Calculated properties

radium mercury arsenide Ra$_{5}$Hg$_{4}$As$_{2}$ (P$\bar{3}$m1, #164) / r2SCAN+D4 / exfoliation energy: 17.7 meV/Å² / exfoliation energy without the dispersion term: 14.3 meV/Å²
Rb5Li4CuMg2Zn3TeS9 (Imm2) / r2SCAN+rVV10 / energy of formation: -1.3 eV/atom